- BaAl2O(BO3)2 (R32), gap: HSE06, wavelength: 420, thickness: 500: r2SCAN with independent particles and HSE06's gap, at 420 nm index of refraction at λ = 420 nm (if hν is below the direct bandgap) 1.562, birefringence at 420 nm (if below the direct band gap) 0.043